DFT (PBE) gives Sr2HfTiO6 (space group No. 38) (+4.5% shear deformation between [001] and [100]) an energy relative to the unstrained cell of 6.640 meV/atom and a shear stress of 3.522 GPa. DFT-LDA gives Y3InN4 (space group R-3m) (-2.4% uniaxial strain along [0001], other dimensions held) an energy relative to the unstrained cell of 8.421 meV/atom and a uniaxial stress, positive in tension of -8.242 GPa. PET-MAD-S 1.6 (machine-learned potential) predicts that AlF3 (space group No. 221) (under biaxial strain of -3% in the (001) plane) has an energy relative to the unstrained cell of 24.65 meV/atom and a mean in-plane stress, positive in tension of -12.19 GPa. MACE-MPA-0 (machine-learned potential) gives antifluorite Rb2S (space group Fm-3m) (-3% biaxial strain in the (001) plane) an energy relative to the unstrained cell of 8.627 meV/atom and a mean in-plane stress, positive in tension of -1.192 GPa. PET-MAD-S 1.6 (machine-learned potential) predicts that AgP2 (space group No. 14) (under biaxial strain of -2% in the (001) plane) has an energy relative to the unstrained cell of 4.717 meV/atom and a mean in-plane stress, positive in tension of -2.036 GPa. DFT (PBEsol) gives calcite-type GaBO3 (space group No. 167) (ε_biax = +3% in the (0001) plane, all other strains zero) an energy relative to the unstrained cell of 25.39 meV/atom and a mean in-plane stress, positive in tension of 15.20 GPa. DFT (PBEsol) predicts that rock-salt LaN (space group Fm-3m) (+2.4% uniaxial strain along [001], other dimensions held) has an energy relative to the unstrained cell of 6.360 meV/atom and a uniaxial stress, positive in tension of 4.791 GPa. PBE0 gives BC2N (space group No. 17) (under biaxial strain of -2.4% in the (010) plane) (remark: doubtful: it includes the strain energy of another functional's geometry) an energy relative to the unstrained cell of 16.68 meV/atom. DFT (PBE) gives pyrochlore Y2Ge2O7 (space group No. 227) (-1.2% [111] uniaxial strain) an energy relative to the unstrained cell of 1.487 meV/atom and a uniaxial stress, positive in tension of -3.282 GPa. DFT (PBEsol) predicts that NbP (space group I41md) (-3% biaxial strain in the (001) plane) has an energy relative to the unstrained cell of 33.83 meV/atom and a mean in-plane stress, positive in tension of -11.76 GPa. PET-OMat-S (machine-learned potential) predicts that In4P2NSb (space group R3m) (+0.5% biaxial strain in the (0001) plane) has an energy relative to the unstrained cell of 0.405 meV/atom and a mean in-plane stress, positive in tension of 0.489 GPa. MEAM (force field) gives MnFeNi2 (space group No. 123) (under biaxial strain of -2% in the (001) plane) an energy relative to the unstrained cell of 6.527 meV/atom and a mean in-plane stress, positive in tension of -4.588 GPa. PET-MAD-S 1.6 (machine-learned potential) predicts that a sheet of NbSe2 (+2% biaxial strain in its plane) has an energy relative to the unstrained cell of 8.238 meV/atom and a mean in-plane stress, positive in tension of 1.830 N/m. PET-OMAD-S (machine-learned potential) predicts that ordered Hf0.6Ti0.4N (space group No. 166) (under uniaxial strain of +2% in the [0001] direction, other dimensions fixed) has an energy relative to the unstrained cell of 4.699 meV/atom and a uniaxial stress, positive in tension of 7.133 GPa. DFT (PBE) gives In2AlP3 (space group No. 156) (under biaxial strain of -1% in the (11-20) plane) an energy relative to the unstrained cell of 2.102 meV/atom and a mean in-plane stress, positive in tension of -1.370 GPa. Stillinger-Weber (force field) gives Cd5ZnSSe5 (space group Pm) (+3.6% uniaxial strain along [010], other dimensions held) an energy relative to the unstrained cell of 10.77 meV/atom and a uniaxial stress, positive in tension of 3.579 GPa. MACE-MPA-0 (machine-learned potential) predicts that Zr4Hf3N7 (space group No. 12) (under biaxial strain of +3% in the (001) plane) has an energy relative to the unstrained cell of 27.49 meV/atom and a mean in-plane stress, positive in tension of 11.90 GPa. DFT-LDA gives Ba2ZrTiO6 (space group No. 225) (-1% [110] uniaxial strain) an energy relative to the unstrained cell of 1.196 meV/atom and a uniaxial stress, positive in tension of -2.792 GPa. rigid-ion Morse (force field) predicts that BaCaZr2O6 (space group Imm2) (-0.75% uniaxial strain along [100]) has an energy relative to the unstrained cell of 0.549 meV/atom and a uniaxial stress, positive in tension of -1.698 GPa. rev-vdW-DF2 gives Ge2As2Te5 (space group No. 164) (ε_biax = +2.4% in the (0001) plane, all other strains zero) an energy relative to the unstrained cell of 11.27 meV/atom and a mean in-plane stress, positive in tension of 2.493 GPa. DFT-LDA gives rock-salt SnSe (under uniaxial strain of +1.5% in the [001] direction, other dimensions fixed) an energy relative to the unstrained cell of 2.816 meV/atom and a uniaxial stress, positive in tension of 2.194 GPa. DFT (PBE) gives a two-dimensional crystal of GeSe (in-plane strain: +1.5%, biaxial) an energy relative to the unstrained cell of 2.762 meV/atom and a mean in-plane stress, positive in tension of 0.657 N/m. DFT-LDA predicts that zinc-blende InSb (space group No. 216) (under biaxial strain of +3% in the (001) plane) has an energy relative to the unstrained cell of 10.63 meV/atom and a mean in-plane stress, positive in tension of 1.680 GPa. GFN1-xTB (tight binding) predicts that ordered AlAs0.8Sb0.2 (space group No. 160) (+0.8% [0001] uniaxial strain) has an energy relative to the unstrained cell of 0.430 meV/atom and a uniaxial stress, positive in tension of 0.756 GPa.